[v2-sregTM] Y-Sc-Ir-Ni compound YScIrNi in F4̄3m, (110) face, 6.9 Å film: work function Φ = 3.68 eV
[sX-LDA] Hf1 S1 Te1 in P2₁/m, neutral Sᵢ defect, 24-atom cell: calculated largest energy gap near the Fermi level = 0.394 eV, calculated HOMO-LUMO gap = 0.394 eV
[HISS+SOC] Rh2B in Pnnm, (001) surface, 9.4 Å film: work function Φ = 5.01 eV
[rVV10] CdI2-type silicon disulfide in P3̄m1, Nb_Si defect, 4.17% Nb (remark: doubtful: the cells may differ in a second way, such as a distortion that only some of them made, so their differences needn't come from the stated change): calculated largest energy gap near the Fermi level = 0.850 eV, calculated HOMO-LUMO gap = 0.000 eV
[HSE06] Mn-Pt-Ni compound Mn₂Pt₆Ni in Fmmm, (001) face, 11.6 Å film (remark: not the ground state): net magnetization = 1.24 μB/atom
[r2SCAN] Ni2AgIn in P-3m1, Ge substituting for In (6-fold site), 1 in 9: length of lattice vector a = 5.056 Å, unit-cell parameter c = 8.777 Å, ⟨d⟩ from the doped site to its 6 NNs = 2.434 Å, relative change in mean atomic volume = -1.067 %
[PBEsol] tantalum tungsten titanium carbide Ta₂W₃TiC₆ in P4mm, N_C defect (next to 4 Ta and 2 W), 1 in 24: substitution energy E_sub = -0.92 eV
[LDA] C3 Ge1 Si4 in Pmc2₁, (110) face, 8.6 Å film: electron affinity = 4.43 eV
[HSE06] Ge1 Mg2 Se4 in I4̄2m, (101) face, 15.7 Å film: calculated minimum vertical band gap = 2.967 eV; vs observed: bulk Ge1 Mg2 Se4 (orthorhombic, Pnma): band gap = 2.02 eV (single crystal)
[r2SCAN] antifluorite Mg2Ge in Fm-3m, Rh substituting for Mg, 3.12% Rh (remark: doubtful: the moment doesn't fit the electron count, so bands are partly filled on this k-mesh): net spin magnetic moment per cell = 1.889 Bohr magnetons, maximum atom-resolved spin moment = 0.869 Bohr magnetons
[PBEsol] Ca-Pd-Bi compound Ca₂Pd₃Bi in R3̄m, Sr_Ca defect, 12.5% Sr: density of states within about 0.4 eV of the Fermi energy = 0.463 states/eV per atom
[r2SCAN+SOC] rhodium aluminum germanide RhAl₆Ge₂ in P6̄2m, (101̄0) face, 11.6 Å film: E_surf = 0.75 J/m^2
[PBEsol] Ca2Cu3O5 in Cmmm, Ba substituting for Ca, 1 in 8: density of states within about 0.4 eV of the Fermi energy = 0.267 states/eV per atom
[r2SCAN+D3(BJ)] Hf2 Se7 Te3 Zr3 in P1, P_Se defect (site 4 of 7), 1 in 14: density of states within about 0.4 eV of the Fermi energy = 0.148 states/eV per atom
[MACE-MPA-0 (machine-learned potential)] strontium zinc cadmium oxide Sr₄ZnCdO₆ in C2/m: isotropic shear modulus μ (Hill approximation) = 43.13 GPa, Young's modulus (Voigt–Reuss–Hill average) = 110.6 GPa, largest normal-mode wavenumber at the simulation cell's Brillouin-zone center = 600.8 cm-1, ν_VRH = 0.282, longitudinal sound speed in the polycrystalline material = 5.141 km/s, speed of sound (shear waves, polycrystal) = 2.833 km/s
[r2SCAN] SrAuCuGe2 in I-4m2, Sn substituting for Ge, 1 in 10: length of lattice vector a = 4.407 Å, unit-cell parameter c = 10.49 Å, ⟨d⟩ from the doped site to its 5 NNs = 2.739 Å, relative change in mean atomic volume = 2.008 %